DFT results

When the (110) surface of tetragonal PrZnGa3 (space group No. 119) is calculated with r²SCAN, the surface energy is 0.87 J/m2. When the (210) surface of tetragonal HfTaN (space group No. 129) is calculated with GGA-PBEsol, the surface energy is 2.48 J/m2. We ran r²SCAN+rVV10 on the (010) surface of BaFeF4 (space group Cmc21) and found that its surface energy is 0.49 J/m2. We ran r²SCAN on the (100) surface of orthorhombic Ti6TaRh5 (space group No. 71) and found that its surface energy is 2.15 J/m2. When the (001) surface of orthorhombic Ba5Al6O14 (space group No. 36) is calculated with r²SCAN (remark: may be polar), the surface energy is 0.91 J/m2. When the (010) surface of orthorhombic V2Mn3Al (space group No. 65) is calculated with r²SCAN, the surface energy is 1.99 J/m2. When the (10-10) surface of Nb3Mo13 (space group R-3m) is calculated with r²SCAN, the surface energy is 3.08 J/m2. We ran r²SCAN on the (10-10) surface of rhombohedral In7Te10 (space group No. 155) (remark: perhaps lowered by a distortion) and found that its surface energy is 0.24 J/m2. When the (101) surface of monoclinic Sr2Ir2In (space group No. 15) is calculated with r²SCAN, the surface energy is 0.94 J/m2. We ran r²SCAN on the (30-31) surface of gamma-MoC and found that its surface energy is 3.48 J/m2. We ran r²SCAN on the (20-21) surface of Hf3GaC2 (space group P63/mmc) and found that its surface energy is 2.21 J/m2. When the (0001) surface of Ta6CN (space group P-31c) is calculated with r²SCAN, the surface energy is 2.80 J/m2. When the (21-34) surface of La3ScO6 (space group R-3) is calculated with r²SCAN, the surface energy is 0.95 J/m2. We ran r²SCAN on the (20-1) surface of monoclinic Na2Cu2HfS4 (space group No. 12) and found that its surface energy is 0.34 J/m2. We ran r²SCAN+rVV10 on the (010) surface of orthorhombic Li2MgH4 (space group No. 55) and found that its surface energy is 0.40 J/m2. When the (011) surface of monoclinic KVO2(SO4)·H2O (space group No. 14) is calculated with r²SCAN, the surface energy is 0.32 J/m2. We ran r²SCAN+rVV10 on the (100) surface of tetragonal Ta8W (space group No. 139) and found that its surface energy is 3.00 J/m2. We ran r²SCAN+rVV10 on the (02-21) surface of rhombohedral ordered PrTe0.5S0.5 (space group No. 160) and found that its surface energy is 1.14 J/m2. When the (331) surface of C1b MnCoSb is calculated with r²SCAN, the surface energy is 1.44 J/m2. When the (321) surface of tetragonal Pa2Os (space group No. 140) is calculated with r²SCAN+rVV10, the surface energy is 1.99 J/m2. When the (011) surface of monoclinic HgSnGeAsP (space group No. 6) is calculated with r²SCAN, the surface energy is 0.57 J/m2. We ran r²SCAN on the (001) surface of GaGe3C3N (space group Pm) (remark: may be polar) and found that its surface energy is 1.99 J/m2. When the (01-12) surface of rhombohedral Dy2Cr2Fe12Al3 (space group No. 166) is calculated with r²SCAN, the surface energy is 1.78 J/m2. We ran r²SCAN on the (10-11) surface of trigonal SrFeIrO6 (space group No. 149) and found that its surface energy is 0.76 J/m2. When the (01-15) surface of rhombohedral Cu2O3 (space group No. 167) is calculated with r²SCAN+U, the surface energy is 1.14 J/m2. We ran r²SCAN on the (001) surface of monoclinic CuScAs2O7 (space group No. 5) and found that its surface energy is 0.45 J/m2. We ran r²SCAN+rVV10 on the (001) surface of tetragonal InSn2I5 (space group No. 140) and found that its surface energy is 0.18 J/m2. We ran GGA-PBEsol on the (311) surface of cubic CaCu4In (space group No. 216) and found that its surface energy is 1.29 J/m2. When the (01-11) surface of trigonal HgSb2 (space group No. 164) is calculated with r²SCAN+rVV10 (remark: perhaps lowered by a distortion), the surface energy is 0.43 J/m2. We ran r²SCAN on the (110) surface of orthorhombic Pd6Si (space group No. 63) and found that its surface energy is 1.46 J/m2. When the (101) surface of tetragonal SrNdAlO4 (space group No. 107) is calculated with r²SCAN+rVV10, the surface energy is 1.79 J/m2. We ran r²SCAN on the (100) surface of BeGaAlTe4 (space group I-4) and found that its surface energy is 0.46 J/m2.